First-principles data

Calculations on the reaction Mo(N(CH3)2)4(g) + 3 BH3(g) → Mo(s) + 3 BH2N(CH3)2(g) + HN(CH3)2(g) + H2(g) with rev-vdW-DF2 (remark: this method missed its lab check, putting depositions too far uphill) yield a reaction energy from total electronic energies of -6.68 eV, a ΔG_rxn (200 °C, each gas at 1 bar) of -6.98 eV, a ΔG_rxn (300 °C, each gas at 1 bar) of -7.09 eV and a ΔG_rxn (400 °C, each gas at 1 bar) of -7.19 eV.